{"compound": "ScTeCl", "space_group": "Pmmn", "method": "HSE06+D3", "calculated energy gap [eV]": 1.19}
{"compound": "tetragonal Na2K2SSe", "space_group": "P4mm, No. 99", "method": "r2SCAN", "lattice parameter a [Å]": 4.652, "cell length c [Å]": 7.572}
{"compound": "rhombohedral TiSrF6", "space_group": "R-3m, No. 166", "method": "PBEsol", "formation energy per atom [eV/atom]": -3.64}
{"compound": "marcasite-type OsTe2", "system": "(0 1 0) surface plane, 9.6 Å film", "method": "MACE-MPA-0 (machine-learned potential)", "specific surface energy [J/m^2]": 0.78}
{"compound": "tetragonal CuCo2Ta", "space_group": "P4/mmm, No. 123", "system": "Zr at the Ta position (Zr_Ta), 1 in 8", "method": "r2SCAN", "ΔE_sub [eV]": -0.23}
{"compound": "tetragonal SnPdAu2", "space_group": "I-4m2, No. 119", "method": "r2SCAN", "lattice parameter a [Å]": 4.146, "cell length c [Å]": 8.307, "mass density [g cm⁻³]": 14.40, "average nearest-neighbor distance [Å]": 2.931, "minimum atomic pair distance r_min [Å]": 2.931}
{"compound": "rhombohedral Ga5Zn3", "space_group": "R-3m, No. 166", "method": "r2SCAN", "remark": "doubtful", "near-Fermi-level density of states (DOS, window half-width ≈ 0.4 eV) [states/eV per atom]": 0.311}
{"compound": "MgNiO3", "space_group": "R-3", "method": "PBEsol+DMFT", "largest paramagnetic-state d-shell local moment at long times [μ_B]": 0.016, "highest instantaneous on-site magnetic moment of the d electrons [μ_B]": 1.174}
{"compound": "monoclinic ordered GeS0.5Te0.5", "space_group": "P21/m, No. 11", "system": "(1 1 0) surface plane, 9.9 Å film", "method": "r2SCAN", "ionization energy [eV]": 5.22}
{"compound": "trigonal TaSi2", "space_group": "P3212, No. 153", "system": "neutral Si vacancy (V_Si), 27-atom cell", "method": "r2SCAN", "average nearest-neighbor outward relaxation at the defect site [Å]": -0.032, "maximum atomic displacement in the host lattice [Å]": 0.108}
{"compound": "trigonal Y2BaS3", "space_group": "P-3m1, No. 164", "system": "(10-10) surface plane, 3.4 Å film", "method": "PBEsol", "near-Fermi-level density of states (DOS, window half-width ≈ 0.2 eV) [states/eV per atom]": 0.773}
{"compound": "orthorhombic Pd3Sb2", "space_group": "Ibam, No. 72", "system": "(0 1 0) surface plane, 5.4 Å film", "method": "PBEsol", "specific surface energy [J/m^2]": 0.75}